First-principles data

Q: What does r²SCAN-D4/SMD//B3LYP-D4 give for the conversion of H3PO4 and SiF(OH)2(OSiF3) to SiF3(OP(O)(OH)2) and SiF(OH)3 in aqueous medium (1 M undissociated species in pure water, implicit solvent only) (remark: checked against only a few measurements)?
A: The free-energy change ΔG from reactants to products at 25 °C is 20.7 kJ/mol.

Task: estimate the DLPNO-CCSD(T)/CBS//B3LYP-D4 plus ωB97M-V/SMD solvation result for the process H2O + GeF3(OSiH3) → SiH3(OH) + GeF3(OH) in the aqueous phase (1 M undissociated species in pure water, implicit solvent only) (remark: checked against only a few measurements).
Answer: free-energy change ΔG from reactants to products at 25 °C -6.1 kJ/mol

Task: estimate the LC-ωPBE-D3(BJ)/SMD//B3LYP-D4 result for the aqueous reaction HF + SiH(GeH3)(SiH3)2 → SiF(GeH3)(SiH3)2 + H2 (undissociated molecules at 1 mol/L in pure water, no explicit solvent) (remark: checked against only a few measurements; the continuum hydrates HF too weakly).
Answer: free-energy change ΔG from reactants to products at 25 °C -61.5 kJ/mol

Q: What does DLPNO-CCSD(T)/CBS//B3LYP-D4 plus ωB97M-V/SMD solvation give for the process HF + SiH3Br → HBr + SiH3F in the aqueous phase (1 M undissociated species in pure water, implicit solvent only) (remark: checked against only a few measurements; the continuum hydrates HF too weakly)?
A: The free-energy change ΔG from reactants to products at 25 °C is -26.0 kJ/mol.

Q: What does r²SCAN-D4/SMD//B3LYP-D4 give for HCl + Ti(OH)3(OTiF(OH)2) → TiFCl(OH)2 + Ti(OH)4 (in water) (1 M undissociated species in pure water, implicit solvent only) (remark: checked against only a few measurements)?
A: The free-energy change ΔG from reactants to products at 25 °C is -16.9 kJ/mol.

Task: estimate the ωB97M-V/SMD//B3LYP-D4 result for the aqueous reaction HF + [Si(OH)3(OAl(OH)3)]⁻ → SiF(OH)3 + [Al(OH)4]⁻ (undissociated molecules at 1 mol/L in pure water, no explicit solvent) (remark: checked against only a few measurements; the continuum hydrates HF too weakly; continuum solvation is poor at so high a charge).
Answer: free-energy change ΔG from reactants to products at 25 °C -10.3 kJ/mol and Eel(products) − Eel(reactants) 7.0 kJ/mol

Q: What does r²SCAN-D4/SMD//B3LYP-D4 give for the process H2O + GeF3(GeH3) → GeH4 + GeF3(OH) in the aqueous phase (1 M undissociated species in pure water, implicit solvent only) (remark: checked against only a few measurements)?
A: The free-energy change ΔG from reactants to products at 25 °C is 23.6 kJ/mol.

Q: What does DLPNO-CCSD(T)/CBS//B3LYP-D4 plus ωB97M-V/SMD solvation give for the aqueous reaction [PH(O)2(OCH2CH3)]⁻ + H2O → CH3CH2OH + [PH(O)2(OH)]⁻ (undissociated molecules at 1 mol/L in pure water, no explicit solvent) (remark: checked against only a few measurements)?
A: The free-energy change ΔG from reactants to products at 25 °C is -1.5 kJ/mol.

Task: estimate the PBE0-D3(BJ)/SMD//B3LYP-D4 result for the aqueous reaction H2O + Ge(OH)(SiH3)3 → Ge(OH)2(SiH3)2 + SiH4 (undissociated molecules at 1 mol/L in pure water, no explicit solvent) (remark: checked against only a few measurements).
Answer: free-energy change ΔG from reactants to products at 25 °C -9.1 kJ/mol

Q: What does DLPNO-CCSD(T)/CBS//B3LYP-D4 plus ωB97M-V/SMD solvation give for the process HF + Si(OH)(GeH3)2(SiH3) → SiF(OH)(GeH3)2 + SiH4 in the aqueous phase (1 M undissociated species in pure water, implicit solvent only) (remark: checked against only a few measurements; the continuum hydrates HF too weakly)?
A: The free-energy change ΔG from reactants to products at 25 °C is -128.0 kJ/mol.

Q: What does r²SCAN-D4/SMD//B3LYP-D4 give for the aqueous reaction CH3COOH + Al(OH)2(OAl(OH)2(H2O))(H2O) → Al(OH)2(OC(O)(CH3))(H2O) + Al(OH)3(H2O) (1 M undissociated species in pure water, implicit solvent only) (remark: checked against only a few measurements)?
A: The free-energy change ΔG from reactants to products at 25 °C is 30.0 kJ/mol.

Task: estimate the r²SCAN-D4/SMD//B3LYP-D4 result for the solution-phase reaction H2O + Zr(OH)3(OZr(OH)3) → Zr(OH)4 + Zr(OH)4 (solvent: water) (1 M undissociated species in pure water, implicit solvent only) (remark: checked against only a few measurements).
Answer: free-energy change ΔG from reactants to products at 25 °C 6.9 kJ/mol

Task: estimate the ωB97M-V/C-PCM//B3LYP-D4 result for the aqueous-phase conversion of H3PO4 and Ti(OH)3(OSi(OH)3) to Ti(OH)3(OP(O)(OH)2) and Si(OH)4 (1 M undissociated species in pure water, implicit solvent only) (remark: checked against only a few measurements).
Answer: free-energy change ΔG from reactants to products at 25 °C -2.3 kJ/mol

Task: estimate the ωB97M-V/SMD//B3LYP-D4 result for the process H2O + SiH(OH)2(GeH3) → SiH(OH)3 + GeH4 in the aqueous phase (1 M undissociated species in pure water, implicit solvent only) (remark: checked against only a few measurements).
Answer: free-energy change ΔG from reactants to products at 25 °C -113.5 kJ/mol and Eel(products) − Eel(reactants) -98.0 kJ/mol

Task: estimate the ωB97M-V/C-PCM//B3LYP-D4 result for the aqueous reaction SiF(NH2)2(NHSiH3) + H2SO4 → SiH3(NH2) + SiF(NH2)2(OS(O)2(OH)) (undissociated molecules at 1 mol/L in pure water, no explicit solvent) (remark: checked against only a few measurements).
Answer: free-energy change ΔG from reactants to products at 25 °C -73.6 kJ/mol

Q: What does PBE0-D3(BJ)/SMD//B3LYP-D4 give for the process CH3C(O)OOH + GeH(GeH3)(SiH3)2 → CH3COOH + GeH(SiH3)2(OGeH3) in the aqueous phase (1 M undissociated species in pure water, implicit solvent only) (remark: checked against only a few measurements)?
A: The free-energy change ΔG from reactants to products at 25 °C is -314.9 kJ/mol.